Hf3Ni2Ge3 (Cmcm) was studied in r2SCAN, where its net magnetic moment μ equals 0.00 μB per atom. Ti6ZrSr8TeO24 (#1) was studied in r2SCANh, where its net magnetic moment μ equals 0.00 μB per atom. Rb8K8Na7InAl8F48 (Fm-3m) was studied in r2SCAN, where its net magnetic moment μ equals 0.00 μB per atom. Within r2SCAN, PbSi3C4 (#215) is found to have a net magnetic moment μ of 0.00 μB per atom.